First-principles data

Within SCAN, PbTaTe3 (P63/mmc) is found to have a density of states within about 0.2 eV of the Fermi level of 0.561 states/eV per atom.
cubic PbRuO3 (#221) (under 10 GPa) was studied in HSE06, where its calculated band gap equals 0.00 eV.
Within PBE+U, rhombohedral Pb2HfTiO6 (#160) is found to have a hole mass (harmonic mean over directions) of 0.701 m_e and an energy relative to the P4/mmm structure of -27.27 meV/atom.
Within revPBE, orthorhombic PdCuSn8 (#21) (remark: without LO-TO splitting) is found to have a highest zone-center phonon frequency of 156 cm-1.
tetragonal Sr3HfVO7 (#107) was studied in r2SCAN, where its density of states within about 0.4 eV of the Fermi level equals 0.159 states/eV per atom, its spin polarisation near the Fermi level equals 99.62 % and its largest spin moment on one atom equals 0.967 μB.
Within PBEsol, orthorhombic InGaAlP3 (#44) is found to have a hole mass (harmonic mean over directions) of 0.231 m_e.
Within PBEsol, AgCuAl2 (P-3m1) is found to have a volume of 16.6 Å³/atom.
Within SevenNet-l3i5+D3(BJ) (machine-learned potential), rhombohedral In2SeS (#160) is found to have a lowest optical phonon at the zone centre (negative if imaginary) of 34.36 cm⁻¹.
Within PBE, tetragonal Hf2SnSiO8 (#119) (uniaxial strain ∥ [110]: +1.2%) is found to have a volume of 12.3 Å³/atom.
Within PBE, nickeline (NiAs) (-0.8% (0001) biaxial strain) is found to have a lowest optical phonon at the zone centre (negative if imaginary) of 116.1 cm⁻¹.
Within HSE06@PBE, monoclinic SnWS5 (#5) is found to have a calculated smallest direct gap of 0.793 eV.
orthorhombic Ta2O5 (#59) (-1% (100) biaxial strain) was studied in PET-MAD-S 1.6 (machine-learned potential), where its energy relative to the unstrained cell equals 3.415 meV/atom and its mean in-plane stress, positive in tension equals -4.089 GPa.